At the HSE06 level, an Au interstitial defect in cubic MgO (space group No. 225) (lowest-energy structure on the migration pathway) (remark: not checked against measurements) shows a minimum eigenvalue of the elastic dipole tensor P(q = +1), electron chemical potential at the VBM (positive for a defect that expands the host) of 26.2 eV, a middle eigenvalue of the elastic dipole tensor, charge state +1, E<sub>F</sub> at the valence band maximum (positive for lattice expansion) of 38.3 eV and a maximum eigenvalue of the elastic dipole tensor P<sub>ij</sub> for q = +1 and E<sub>F</sub> = E<sub>VBM</sub> (positive = expansive) of 44.3 eV.

According to r2SCAN+rVV10 on rev-vdW-DF2 geometries, an ordered monolayer of the carboxylic acid C12H25NO2 (R-COOH → RCOO* + H*, R = 11-aminoundecyl, H* on a surface anion) on bare wurtzite ZnO(10-10) (remark: not checked against measurements; a small difference, which magnifies errors) has an energy change per molecule added on taking the packing density from 2.98 to 3.98 per nm² (negative if energy is released) of -2.5 eV and an energy change per molecule added on taking the packing density from 3.98 to 4.47 per nm² (negative if energy is released) of -2.0 eV.

At the r2SCAN level, a Ge-centred dangling bond with O₂Ge back-bonds near the interface of GeO<sub>2</sub> on Ge(001), model #2 (1.1 Å into the amorphous GeO2 from interface 1, total charge 0, reaction: Ge-H + H′2 → Ge-H′ + HH′) (remark: one path at one site in one model; only H's modes are counted; not checked against measurements) shows a zero-point energy correction to the forward activation energy, with hydrogen of -0.027 eV, a zero-point vibrational energy (ZPVE) correction to the forward barrier height, deuterium case of -0.019 eV, a zero-point vibrational energy correction to the reverse activation barrier, ordinary hydrogen (¹H) of -0.075 eV, a zero-point contribution to the barrier of the back reaction with deuterium of -0.053 eV, a reaction ZPE change, products minus reactants, with ¹H of 0.048 eV and a change in reaction energy due to zero-point energy, deuterated of 0.034 eV.

At the HSE06 level, polar orthorhombic ZrO<sub>2</sub> (Pca2₁) with C on 3.12% of anion sites, charge-compensated by vacancies on 3.12% of O sites (Zr<sub>32</sub>C<sub>2</sub>O<sub>60</sub> supercell, zero stress) shows an average low-frequency dielectric constant at constant strain of 26.4, a long-axis (a) static dielectric constant, strain-clamped of 22.0, a strain-clamped static dielectric constant ε<sub>bb</sub> of 27.4 and a low-frequency dielectric constant along [001], the polar axis, at constant strain of 29.7.

According to r2SCAN ΔSCF on r2SCAN+rVV10 geometries, an F atom (bonded to Ge of the surface; F-surface Ge 1.76 Å) of reacted SF4 (split into F2S (on Ge) and 2 × F (on Ge)) on bare Ge(100), with buckled dimers (p(2×2)) (coverage 0.78 per nm²) (remark: its lab check passed, but had no case like this; other products may be lower) has a F 1s binding energy (referenced to the vacuum level of the adsorbate-free surface, calibrated to one measured line) of 688.86 eV.

According to transition-state theory on rev-vdW-DF2 on r2SCAN+rVV10 geometries, one CH4 molecule in amorphous GeS<sub>2</sub> network (remark: not checked against measurements; a learned potential made the glass; uncertain by an order of magnitude or more; a real film may be far more permeable; in some cells the top is approximate, as no saddle converged, or what the saddle joins is unconfirmed, or the barrier is only a lower bound for its path, or one of the path's saddles is unconfirmed, so the barrier may be too low) has a log₁₀[P/(mol m⁻¹ s⁻¹ Pa⁻¹)] for the dilute gas at 25 °C, 5-cell median of -25.7, a log₁₀[P/(mol m⁻¹ s⁻¹ Pa⁻¹)] for the dilute gas at 200 °C, 5-cell median of -21.5 and a log₁₀[P/(mol m⁻¹ s⁻¹ Pa⁻¹)] for the dilute gas at 400 °C, 5-cell median of -19.2.

At the optB88-vdW//rev-vdW-DF2 level, the surface dissociation step CH<sub>3</sub>OH* + * → CH<sub>3</sub>O* + H* on Si/Ti-terminated Ti<sub>5</sub>Si<sub>3</sub>(0001) (remark: the same calculation in rev-vdW-DF2 missed its lab check; the program warned about an electronic state; the saddle is mainly another motion than the bond's breaking) shows an energy barrier for the surface reaction from the adsorbed initial state of 0.18 eV and an E<sub>TS</sub> − E(gas-phase reactant) of -0.92 eV.

At the r2SCAN level, a Ga atom (bonded to 4 O; 3.70 Å from the defect) at an O vacancy holding two H (charge 0; as two H on metals; the missing O was bonded to 4 Zn; nearest metals Zn at 1.6 Å, Zn at 2.1 Å, Zn at 2.1 Å, Zn at 2.7 Å and Zn at 3.5 Å) in amorphous oxide of Ga and Zn in the atomic ratio 1:5 (remark: not checked against measurements; a learned potential made the glass; includes a lasting rearrangement of the glass; with the core hole its sign may differ) shows an initial-state Ga 1s core-level binding energy shift relative to the Ga average in the defect-free film of 0.07 eV and a Ga 1s binding energy shift in the initial-state approximation, relative to the same atom without the defect of 0.18 eV.

According to harmonic transition-state theory on rev-vdW-DF2, the reaction H2* → 2 H* on Si-terminated PtSi(011) (axes b < a < c) precovered with 15.8 Si per nm² (A = 1.58 nm²) (remark: this method missed its lab check on clean surfaces' barriers; the search may have missed a lower arrangement of the layer) has a log10 k<sub>fwd</sub> (s⁻¹) at 200 °C of 2.7, a log10 k<sub>fwd</sub> (s⁻¹) at 300 °C of 3.8, a log10 k<sub>fwd</sub> (s⁻¹) at 400 °C of 4.6 and a log10 of the probability of reaction per surface impingement from the gas at 300 °C of -7.2.

According to HSE06-D3(BJ)//r2SCAN+rVV10, the ligand transfer F* + AlCl(CH3)2 → CH3* + AlFCl(CH3), which hands CH3 to a top Sc atom (originally bonded to 6 F) on sixfold-coordinated site on ScF<sub>3</sub>(100) (cell area 1.62 nm²) (remark: not checked against measurements) has an adsorption energy of the reactant in the initial state, negative when bound of -2.16 eV, an energy of reaction between the separated reactants and the separated products of 0.67 eV, a reaction energy to the adsorbed products, referenced to the separated reactants, excluding desorption of -2.06 eV and an energy to desorb the gaseous product of 2.73 eV.

According to HSE06 on r2SCAN geometries, an extra Mo atom in densified amorphous SiO2 (Fermi level at mid-gap) (remark: not checked against measurements; the glass is a bond-switching model) has a thermodynamically stable charge state of 1 e.

According to r2SCAN-D4//ωB97X-D3(BJ), the gas-phase dissociation NbCl5(NMe3) → NbCl4(NMe3) + Cl (remark: not checked against measurements) has a dissociation energy at 0 K of 2.98 eV.

According to optB88-vdW//rev-vdW-DF2, CH<sub>3</sub> adsorbed at Ru(0001) with 1.9 nm⁻² of pre-adsorbed chd (1.59 nm² cell, chd: 1,3-cyclohexadiene) (remark: the same calculation in rev-vdW-DF2 missed its lab check on clean surfaces) has an E<sub>ad</sub> (negative = bound) of -2.17 eV.

According to LAK on r2SCAN geometries, an O atom (bonded to 4 In; 2.88 Å from the defect) at interstitial H (charge +1; as a hydroxyl; nearest metals Ga at 2.6 Å, In at 2.7 Å, In at 2.8 Å, In at 2.9 Å and Zn at 3.3 Å) in a-In–Ga–Zn–O with cation ratio In:Ga:Zn = 5:1:6 (remark: such values missed their lab check; a learned potential made the glass) has a ¹⁷O NMR quadrupolar coupling parameter C_Q of 2.03 MHz.

At the optB88-vdW//rev-vdW-DF2 level, the reaction SiHF2* → SiF2* + H* on Mo/Si-terminated tetragonal MoSi2(110) (remark: not checked against measurements) shows a ΔE<sub>rxn</sub> (species adsorbed separately) of 0.02 eV.

According to harmonic transition-state theory on r2SCAN+rVV10//rev-vdW-DF2, the dissociation step *SiH(CH<sub>3</sub>)<sub>3</sub> → *SiH(CH<sub>3</sub>)<sub>2</sub> + *CH<sub>3</sub> on Br/Mo(110) with 5.3 Br atoms per nm² already on the surface (A = 1.12 nm²) (remark: the same calculation in rev-vdW-DF2 missed its lab check on clean surfaces' barriers; the layer rearranges into a higher form than its reference, and a lower one may exist; any barrier to entering the layer is left out; only an estimate, as no saddle converged; may be too fast, as any rise to the separated fragments isn't counted) has a log10 of the reactive sticking probability at 300 °C, assuming no blocking by the layer of -6.0.

At the PBEsol level, wurtzite-structure ZnS with 16.7% of its cation sites occupied by Mg (0 GPa, one Zn<sub>40</sub>Mg<sub>8</sub>S<sub>48</sub> quasirandom supercell, spatially uniform +P to −P switching through P6_3/mmc) shows a spontaneous polarization P<sub>s</sub> (half the switched charge along c) of 62.8 μC/cm².

According to r2SCAN, an In atom (bonded to 6 O at 2.09 to 2.27 Å) in a-In–Ga–Zn–O with cation ratio In:Ga:Zn = 4:1:1 (defect-free, melt-quenched sample 6) (remark: such values missed their lab check, which had only other elements; a learned potential made the glass) has a ¹¹⁵In quadrupolar coupling constant C_Q of 153 MHz and an EFG asymmetry parameter η of 0.56.

At the r2SCAN level, Li on Ga's site next to N on O's site in beta-Ga2O3 (space group C2/m) (charge +3, on the O site with 3 Ga at 1.84 to 1.94 Å and the Ga site with 4 O at 1.84 to 1.87 Å, atom: Li with 4 O at 1.73 to 1.96 Å, 2 Ga at 2.35 to 2.57 Å and 1 N at 2.36 Å, part of the defect) shows a net Bader charge on Li in the ground state of 0.83 e.

At the r2SCAN+rVV10 level, the CF<sub>4</sub> adsorption complex on clean Cu(100) (not dissociated, surface concentration 0.99E14 cm-2) shows a shortest nonbonded F···Cu distance between adsorbate F and surface Cu of 3.13 angstrom and a largest C-F bond length change upon adsorption of 0.002 angstrom.

At the r2SCAN ΔSCF level, the O atom (of those within 4 Å) whose 1s level changes most at interstitial H (charge -1) in a-In–Ga–Zn–O with cation ratio In:Ga:Zn = 1:3:2 (remark: not checked against measurements; a learned potential made the glass; some sites aren't minima in HSE06; some sites include a lasting rearrangement of the glass; most sites probably have a lower form) shows a site-to-site variation (1σ) in the O 1s core-level shift across 31 sites of 0.43 eV.

At the r2SCAN-D4/SMD//B3LYP-D4 level, the NH<sub>3</sub>-assisted hydrolysis of the Si–H bond in SiF<sub>3</sub>-H in aqueous solution (3 additional explicit H₂O, etchant at 1 mol L⁻¹, associative reaction path) (remark: this method missed its lab check) shows a maximum Gibbs energy rise from the reactants or any minimum to a later transition state at 25 °C of 70.5 kJ mol⁻¹ and a per-bond log10 TST rate (rate in s⁻¹) for 1 M etchant at T = 25 °C of 0.4.

According to r2SCAN-D4/SMD//B3LYP-D4 with 12 explicit outer waters, the aqueous equilibrium [Ru(C3H2O4)2(H2O)2]⁻ + C3H2O4²⁻ ⇌ [Ru(C3H2O4)3]³⁻ + 2 H2O (ligand, in any protonation state: malonate) (remark: the same calculation in ωB97M-V/SMD missed its lab check; the method's mean absolute error on like measurements is 2.9 log units) has a lg K for complex formation at 25 °C of 0.7.

At the HSE06 level, Sc on Si's site in Si2N2O (space group Cmc21) (net spin 1 μB at charge 0 and 0 μB at charge -1) (remark: from an extrapolated curve; such barriers missed their lab check, and real ones can be far lower) shows a classical hole capture barrier at charge -1 from the configuration coordinate diagram of 0.00 eV and a Marcus-theory energy barrier to hole capture, initial charge -1 of 0.00 eV.

At the PBEsol level, the band of the Si-Ge stretch of GeH3 bonded to Si (mixed with the motion of the slab's own bonds; one mode per cell) at the reacting site after the step Ge2H6(g) → GeH3* + GeH3* (at the two atoms of one dimer (bare Si and bare Sn)) on otherwise H-covered Si(001)-2×1 (2.4 nm² cell) (remark: not checked against measurements; the product may have lower forms; less sure, as it couples to atoms that were held; rough, from few k-points) shows an IR band intensity per simulation cell (sum over both field directions parallel to the surface) of 1.6 km/mol.

According to harmonic transition-state theory on r2SCAN+rVV10//rev-vdW-DF2, the reaction WO2Cl2* → WO2Cl* + Cl* on Si-terminated tetragonal WSi2(112) precovered with 8.0 Cl per nm² (1.24 nm² cell) (remark: the same calculation in rev-vdW-DF2 missed its lab check on clean surfaces' barriers; the layer has a lower arrangement that the search missed; the saddle has no imaginary mode on a rigid slab; the surface itself rearranges; the layer rearranges into a higher form than its reference, and a lower one may exist; may include a further rebuilding of the surface; may be too fast, as any rise to the separated fragments isn't counted) has a log10 of the reactive sticking probability at 300 °C, assuming no blocking by the layer of 0.0.

At the r2SCAN level, a Zn atom (bonded to 4 O at 1.92 to 2.05 Å) (the higher in coupling of 2 such) in amorphous oxide of In and Zn in the atomic ratio 1:2 (defect-free, melt-quenched sample 5) (remark: such values missed their lab check; a learned potential made the glass) shows a C_Q (e²qQ/h) of ⁶⁷Zn of 42.1 MHz and an EFG asymmetry parameter η of 0.54.

At the ωB97M-V//r2SCAN+rVV10 level, the ligand transfer F* + SiCl3(CH3) → Cl* + SiFCl2(CH3), which hands Cl to a top Ga atom (originally bonded to 5 F) on GaF3(01-12) at its fivefold site (2.01 nm² cell) (remark: not checked against measurements; the ligand ends on another atom) shows an energy of reaction between the separated reactants and the separated products of -0.76 eV and an energy to desorb the gaseous product of 0.69 eV.

At the ωB97M-V/C-PCM//B3LYP-D4 level, the reaction of HF with Hf(OH)<sub>3</sub>–OHf(OH)<sub>3</sub> (model compound for HfO<sub>2</sub>) that cleaves the Hf–O linkage in aqueous solution (1 further explicit water, [etchant] = 1 M, path with the metal binding the incoming group first) (remark: this method missed its lab check; the metal has fewer neighbors than in many solids, so may react far more easily than its film; the metal may hold too few waters; ωB97M-V's barriers on metals are below measured ones; forms with a further bridge, which can be much lower, were left out) shows a maximum Gibbs energy rise from the reactants or any minimum to a later transition state at 25 °C of 77.7 kJ mol⁻¹ and a per-bond log10 TST rate (rate in s⁻¹) for 1 M etchant at T = 25 °C of -0.8.

According to harmonic transition-state theory on r2SCAN+rVV10//rev-vdW-DF2, the reaction AlCpI2* → AlI2* + (Cp)* on Al/Cu-terminated η2-CuAl(001) (axes b < c < a) (remark: the same calculation in rev-vdW-DF2 missed its lab check on barriers; an adsorbate's ring lies on the surface, and has nearly left its metal) has a log10 k<sub>fwd</sub> (s⁻¹) at 200 °C of 3.7, a log10 k<sub>fwd</sub> (s⁻¹) at 300 °C of 5.4 and a log10 k<sub>fwd</sub> (s⁻¹) at 400 °C of 6.5.

At the r2SCAN+rVV10 level, antipolar Pbca-ZrO<sub>2</sub> with 6.25% of the host cations replaced by gallium and 1.56% of the oxygen sites left vacant to compensate (epitaxially strained to the (001) plane of the polar phase at 0% biaxial strain, in its own lowest-energy orientation, single Zr<sub>30</sub>Ga<sub>2</sub>O<sub>63</sub> SQS) shows a volume per cation site of 33.38 Å^3 and a mean in-plane stress (tensile positive) of -0.4 GPa.

According to r2SCAN+rVV10, an individual Ta atom on the (100) surface of Nb (remark: this method missed its lab check on barriers) has an E<sub>a</sub> for hopping along the fast-diffusion direction of 0.803 eV.